First-principles data

According to HSE, Ti₂V₄MoWGe₄ (Cm, monoclinic) has an average DOS within approximately ±0.4 eV of the Fermi level of 0.447 states/eV per atom.
At the r²SCAN level, HfZr₂CrC₄ (P1̄, triclinic) (C2/m configuration) shows an average DOS within approximately ±0.4 eV of the Fermi level of 0.274 states/eV per atom, a spin polarization near the Fermi level of 54.94 % and a maximum spin magnetic moment on a single atom of 2.168 μ_B.
At the WC level, Ag₅SbO₄S (P4/nmm, tetragonal) shows an average DOS within approximately ±0.4 eV of the Fermi level of 0.151 states/eV per atom.
According to HISS+SOC, TaNi₂Al₂Ge (I4/mmm, tetragonal) has an average DOS within approximately ±0.4 eV of the Fermi level of 0.185 states/eV per atom.
At the r²SCAN level, In6PN2Sb3 (Cm) shows an average DOS within approximately ±0.4 eV of the Fermi level of 0.179 states/eV per atom.
At the r2SCAN+SOC level, HfZr6In (Amm2) (+0.8% uniaxial strain along [001]) shows an average DOS within approximately ±0.4 eV of the Fermi level of 1.161 states/eV per atom.
According to HSE03, FeAu₂In (Pmmm, orthorhombic) (under uniaxial strain of -1.5% in the [100] direction) (remark: doubtful) has an average DOS within approximately ±0.4 eV of the Fermi level of 0.307 states/eV per atom, a maximum spin magnetic moment on a single atom of 3.333 μ_B, an energy difference ΔE with respect to the unstrained lattice of 0.608 meV per atom and a uniaxial normal stress (compression negative) of -0.845 GPa.
According to HSE, Mo₅SSe₄Te₅ (P3m1, trigonal) (remark: doubtful: the average over energy may be far from the value at the Fermi level itself, and can even change the other way) has an average DOS within approximately ±0.4 eV of the Fermi level of 0.351 states/eV per atom.
At the DFT-LDA level, NbTe2 (P63/mmc) shows an average DOS within approximately ±0.4 eV of the Fermi level of 0.676 states/eV per atom.
According to AM05, ZrMn₂Pd₉ (P4/mmm, tetragonal) (under uniaxial strain of +2.4% in the [100] direction) has an average DOS within approximately ±0.4 eV of the Fermi level of 0.733 states/eV per atom, a spin polarization near the Fermi level of 9.61 % and a maximum spin magnetic moment on a single atom of 3.952 μ_B.
At the r²SCAN level, Hf₄CB (I4₁md, tetragonal) (at the lattice parameters of Hf₄CN) shows an average DOS within approximately ±0.4 eV of the Fermi level of 0.663 states/eV per atom.
At the r²SCAN level, Mg₄Au₈Al₃Si (Pm3̄m, cubic) shows an average DOS within approximately ±0.4 eV of the Fermi level of 0.276 states/eV per atom.